Computed values

tetragonal BS3Sc(100) surface (I-4m2), t_film = 5.1 Å by GGA-PBEsol (remark: doubtful) -> work function φ 4.02 eV